Simulation summary

crystal	case	functional	remark	incorporation energy of ½F2 into the O vacancy (initial charge 0, final charge +1, Fermi energy at the CBM, negative if exothermic) [eV]	incorporation energy of ½F2 into the O vacancy (initial charge +2, final charge +1, Fermi energy at the CBM, negative if exothermic) [eV]
substitutional fluorine impurity (F_O) in amorphous InGaZnO4 prepared by melt quenching at 270 K/ps	O site, original bond lengths Ga–O 1.83 Å, Zn–O 2.02 Å, In–O 2.14 and 2.21 Å	hybrid DFT (HSE06)	a learned potential made the glass; not checked against measurements; one site in one model	-4.11	-4.50